Simulation summary

When the gas-phase reaction InCl2(OtBu) → InCl2 + OtBu is calculated with CCSD(T)//PBE0-D3(BJ) (remark: not checked against measurements), the bond dissociation enthalpy at 298 K is 305.6 kJ mol⁻¹.

We ran PBEsol ΔSCF on r2SCAN+rVV10 geometries on a Si atom (in Cl3Si; bonded to 3 Cl, and to O of the surface) of reacted SiCl4 (split into Cl3Si (on Al and O) and Cl (on Al)) on bare α-Al2O3(0001) (coverage 0.73 per nm²) (remark: its lab check passed, but had no case like this; other products may be lower) and found that its binding energy Eb of the silicon 2p3/2 level with respect to the vacuum level of the surface without adsorbates (calibrated to one measured line) is 108.69 eV.

We ran transition-state theory on rev-vdW-DF2//r2SCAN+rVV10 on the reaction [C2H4]H* + RuO4 → [C2H4]ORuO2(OH)* at a full inhibitor layer of iodoethane (bound by EtI → C2H5* + I*; 2.7 per nm²) on Cu (111), bare (1.48 nm² periodic slab, gas held at 10 Pa) (remark: not checked against measurements; an upper limit; with estimated vibrations) and found that its base-10 logarithm of the per-site net rate in s⁻¹ at 150 °C, assuming no competing reactions is 4.3, its base-10 logarithm of the per-site net rate in s⁻¹ at 250 °C, assuming no competing reactions is 4.3 and its base-10 logarithm of the per-site net rate in s⁻¹ at 350 °C, assuming no competing reactions is 4.2.

We ran r2SCAN with HSE06 band edges on a substitutional C impurity at the O site (C_O) in monoclinic WO3 (P2_1/c) (occupying the 4e lattice site, which has 2 tungsten nearest neighbours at 1.97 Å on average, grown to best favour this defect, with carbon and oxygen chemical potentials of 0 eV and -2.3 eV measured from their elemental values) (remark: not converged with the cell's size; a lower state may be missing; not checked against measurements) and found that its formation energy in the +5 charge state with the Fermi level at the valence band maximum is -11.19 eV.